With SevenNet-l3i5 (machine-learned potential), we obtain for a neutral Al antisite on the Ga site in tetragonal AlGa2As3 (aluminum gallium arsenide) (space group I-4m2, No. 119) (54 atoms per supercell, pure elements as reference) a defect formation energy of -0.32 eV.

Calculations on a (11-20)-oriented surface of KO3Cl phase II (space group R3m, No. 160) (film thickness 14.3 Å) with PBEsol yield a surface energy per unit area of 0.13 J/m^2.

With MACE-MPA-0 (machine-learned potential), we obtain for In2Ga3As3Sb2 (space group Cm) a formation enthalpy of -0.22 eV per atom.

With PBEsol, we obtain for tetragonal Ru4Pb4O13 (ruthenium lead oxide) (space group I-4m2, No. 119) a density of states N(E) averaged over approximately EF ± 0.4 eV of 0.538 states/eV per atom.

With r2SCAN, we obtain for a (11-20)-oriented surface of rhombohedral ordered In0.5Ga0.5As0.5Sb0.5 (space group R3m, No. 160) (film thickness 8.8 Å) a surface energy per unit area of 0.37 J/m^2.

Calculations on a (110)-oriented surface of tetragonal CoPtPdNi intermetallic (space group P4mm, No. 99) (film thickness 7.5 Å) with PBE yield a magnetic moment per atom of 0.84 μB per atom.

Calculations on a W-for-Ti substitution in orthorhombic TiCo2NiSi5 (titanium cobalt nickel silicide) (space group Imm2, No. 44) (1 of 4 replaced) with PBE (remark: doubtful: it includes the strain energy of another functional's geometry) yield a ΔE_sub of 1.30 eV.

Calculations on orthorhombic ordered W0.5Mo0.5Te2 (space group Pmmn, No. 59) with optB88-vdW yield a computed smallest valence-to-conduction band gap at the same k-point of 0.858 eV.

With MACE-MPA-0 (machine-learned potential), we obtain for cubic Co3Au intermetallic (space group Pm-3m, No. 221) a S-wave velocity of the polycrystalline material of 2.616 km/s and a Debye temperature ΘD from the average sound velocity of 373.0 K.

With PBEsol, we obtain for orthorhombic Pb3ZrHf2O9 (lead zirconium hafnium oxide) (space group Amm2, No. 38) an electron effective mass of 0.34 m_0.

With LDA, we obtain for tetragonal MnZnS2 (manganese zinc sulfide) (space group P4/mmm, No. 123) a density of states N(E) averaged over approximately EF ± 0.4 eV of 0.438 states/eV per atom, a spin polarisation near the Fermi level of -31.36 %, an ω_max(Γ) of the simulation cell of 317.6 cm^-1, a maximum atom-resolved spin moment of 3.510 μB and a ΔE_mix vs. Fm-3m MnS and Fm-3m ZnS of 19.17 meV per atom.

Calculations on a (010)-oriented surface of monoclinic ordered YSc0.5In0.5N2 (space group Cm, No. 8) (film thickness 6.8 Å) with PBE yield a computed electronic band gap of 0.72 eV.